GeO2 [P6222], on the lattice of TiO2 | GGA-PBEsol | mean electron effective mass 0.30 electron masses
P2 Ru3 W3 [Pm] | PET-OMat-S (machine-learned potential) | lowest optical phonon at the zone centre (negative if imaginary) 82.87 cm⁻¹